Formula	Space group	Theory	Remark	ΔE$_{f}$ [eV per atom]
TiNb$_{2}$Ge$_{6}$	C222	MACE-MPA-0 (machine-learned potential)	-	-0.38
CaIrPtSi$_{2}$	P4/nmm	r2SCAN+SOC	-	-1.02
Ni$_{8}$SnAs$_{2}$	P$\bar{1}$	r2SCAN+rVV10	doubtful: it includes the strain energy of another functional's geometry	-0.18
Co4Se4BrCl3	P1	r2SCAN+rVV10	-	-0.62